Computed values

TiC(001)/P4mm-KNbO₃(001)/TiC(001) capacitor under short-circuit boundary conditions, 17 cation planes thick, ending in KO, rock-salt TiC strained to fit the film, abrupt single-domain model, planes counted from the interface that the polarization points away from by r2SCAN+rVV10 (remark: not checked against measurements; the electrode is strained by up to 8.1%) -> cation ⟨q_Bader⟩ in cation layer 1 0.80 e, cation ⟨q_Bader⟩ in cation layer 2 2.86 e, cation ⟨q_Bader⟩ in cation layer 3 0.83 e, cation ⟨q_Bader⟩ in cation layer 4 2.87 e, cation ⟨q_Bader⟩ in cation layer 5 0.83 e, cation ⟨q_Bader⟩ in cation layer 6 2.87 e
ferroelectric o-phase (Pca21) ZrO₂ (001) layer between two grounded Ti (0001) contacts, 8 cation planes thick, hcp Ti strained to fit the film, abrupt single-domain model, polarization counted from cubic fluorite, planes counted from the interface that the polarization points away from by r2SCAN+rVV10 (remark: not checked against measurements; the film became distorted at an interface) -> cation ⟨q_Bader⟩ in cation layer 1 2.20 e, cation ⟨q_Bader⟩ in cation layer 2 2.68 e, cation ⟨q_Bader⟩ in cation layer 3 2.68 e, cation ⟨q_Bader⟩ in cation layer 4 2.68 e, cation ⟨q_Bader⟩ in cation layer 5 2.68 e, cation ⟨q_Bader⟩ in cation layer 6 2.64 e
orthorhombic (Pca2_1) Hf₀.₅Zr₀.₅O₂(001) ferroelectric capacitor with Ti-terminated TiN(111) electrodes at zero bias, 8 cation planes thick, ordered alloy, rock-salt TiN strained to fit the film, abrupt single-domain model, polarization counted from cubic fluorite, with 1/6 O added for each outermost cation at its top interface, polarized away from the top interface, planes counted from the interface that the polarization points away from by r2SCAN+rVV10 (remark: not checked against measurements; the film became distorted at an interface) -> cation ⟨q_Bader⟩ in cation layer 1 2.28 e, cation ⟨q_Bader⟩ in cation layer 2 2.67 e, cation ⟨q_Bader⟩ in cation layer 3 2.67 e, cation ⟨q_Bader⟩ in cation layer 4 2.67 e, cation ⟨q_Bader⟩ in cation layer 5 2.67 e, cation ⟨q_Bader⟩ in cation layer 6 2.63 e
a shorted capacitor of wurtzite GaN (0001) between Co(0001) electrodes, 8 cation planes thick, hcp Co strained to fit the film, abrupt single-domain model, planes counted from the interface that the polarization points away from by r2SCAN+rVV10 (remark: not checked against measurements; an electrode reconstructed) -> cation ⟨q_Bader⟩ in cation layer 1 1.59 e, cation ⟨q_Bader⟩ in cation layer 2 1.62 e, cation ⟨q_Bader⟩ in cation layer 3 1.62 e, cation ⟨q_Bader⟩ in cation layer 4 1.62 e, cation ⟨q_Bader⟩ in cation layer 5 1.62 e, cation ⟨q_Bader⟩ in cation layer 6 1.62 e
t-BaTiO₃(001) (space group P4mm) between Ni-terminated NiAl(001) electrodes in short circuit, 16 cation planes thick, ending in TiO2 below and BaO above, CsCl-type NiAl strained to fit the film, abrupt single-domain model, polarized toward the top interface, planes counted from the interface that the polarization points away from by r2SCAN+rVV10 (remark: not checked against measurements) -> cation ⟨q_Bader⟩ in cation layer 1 2.16 e, cation ⟨q_Bader⟩ in cation layer 2 1.57 e, cation ⟨q_Bader⟩ in cation layer 3 2.29 e, cation ⟨q_Bader⟩ in cation layer 4 1.56 e, cation ⟨q_Bader⟩ in cation layer 5 2.29 e, cation ⟨q_Bader⟩ in cation layer 6 1.56 e
a shorted capacitor of wurtzite Al0.67Sc0.33N (0001) between Al(111) electrodes, 8 cation planes thick, ordered alloy with zigzag chains of the rarer cation, fcc Al strained to fit the film, abrupt single-domain model, with 1/3 N removed for each outermost cation at its top interface, polarized toward the top interface, planes counted from the interface that the polarization points away from by r2SCAN+rVV10 (remark: not checked against measurements; an electrode reconstructed) -> cation ⟨q_Bader⟩ in cation layer 1 2.22 e, cation ⟨q_Bader⟩ in cation layer 2 2.23 e, cation ⟨q_Bader⟩ in cation layer 3 2.22 e, cation ⟨q_Bader⟩ in cation layer 4 2.23 e, cation ⟨q_Bader⟩ in cation layer 5 2.23 e, cation ⟨q_Bader⟩ in cation layer 6 2.22 e
a shorted capacitor of tetragonal (P4mm) PbTiO3 (001) between SrO-ended SrRuO3(001) electrodes, 9 cation planes thick, ending in TiO2, cubic perovskite SrRuO3 strained to fit the film, abrupt single-domain model, polarity named as it started, planes counted from the interface that the polarization points away from by r2SCAN+rVV10 (remark: not checked against measurements; the film lost most of its polarization as it relaxed) -> cation ⟨q_Bader⟩ in cation layer 1 2.32 e, cation ⟨q_Bader⟩ in cation layer 2 1.44 e, cation ⟨q_Bader⟩ in cation layer 3 2.33 e, cation ⟨q_Bader⟩ in cation layer 4 1.44 e, cation ⟨q_Bader⟩ in cation layer 5 2.33 e, cation ⟨q_Bader⟩ in cation layer 6 1.44 e
wurtzite Al₀.₇₅Sc₀.₂₅N(0001) film sandwiched between two Mo(110) electrodes under short-circuit boundary conditions, 8 cation planes thick, ordered alloy with zigzag chains of the rarer cation, bcc Mo strained to fit the film, abrupt single-domain model, planes counted from the interface that the polarization points away from by r2SCAN+rVV10 (remark: not checked against measurements; the electrode is strained by up to 6.3%) -> cation ⟨q_Bader⟩ in cation layer 1 2.23 e, cation ⟨q_Bader⟩ in cation layer 2 2.26 e, cation ⟨q_Bader⟩ in cation layer 3 2.26 e, cation ⟨q_Bader⟩ in cation layer 4 2.26 e, cation ⟨q_Bader⟩ in cation layer 5 2.26 e, cation ⟨q_Bader⟩ in cation layer 6 2.26 e